Calculated properties

Q: What does a learned potential, Reuss's bound at 300 K, on a structure that the potential relaxed and DFT didn't give for LiCuGa (space group P-3m1, #164)?
A: The MLFF Reuss bound on the bulk modulus at room temperature is 61.7 GPa.

Q: What does r²SCAN give for BiOF (bismuthyl fluoride) (space group P2_13, #198)?
A: The highest Γ-point phonon frequency without LO–TO splitting is 532 cm⁻¹, the position of the strongest Raman peak between 120 and 400 cm⁻¹ is 232 cm⁻¹, the Raman efficiency of the most intense line between 120 and 400 cm⁻¹ is 273.2 10⁻⁹ per cm and steradian, the total Raman scattering efficiency in the 120–400 cm⁻¹ range (excluding LO modes) is 573.6 10⁻⁹ per cm and steradian and the area of the most intense Raman band in the 120–400 cm⁻¹ range as a percentage of the full-spectrum area is 20 %.

Task: estimate the r²SCAN result for pyrochlore Hg2Ta2O7.
Answer: high-frequency dielectric constant 6.19, lowest optical phonon frequency at Γ 43 cm⁻¹, maximum zone-center phonon frequency with LO-TO splitting 904 cm⁻¹ and mean polar phonon frequency 89 cm⁻¹

Q: What does r²SCAN give for BeTh(BO3)2 (space group C2/c) (remark: without LO-TO splitting)?
A: The highest phonon wavenumber at q = 0 (without LO–TO splitting) is 1380 cm⁻¹.

Task: estimate the r²SCAN result for LiScCu2Al4 (space group I4/mmm, #139).
Answer: cell volume per atom 15.2 Å³/atom

Task: estimate the r2SCAN, from the optical spectrum result for NbGeSb (space group P4/nmm, #129).
Answer: conduction-electron plasma energy 2.23 eV

Q: What does rev-vdW-DF2 give for WI5Br (space group C2/m, #12)?
A: The magnetization M is 0.00 μB per atom.

Task: estimate the r²SCAN result for Ba2LaNbO6 (space group C2/m, #12).
Answer: clamped-ion permittivity ε_∞ computed with the r2SCAN functional 4.49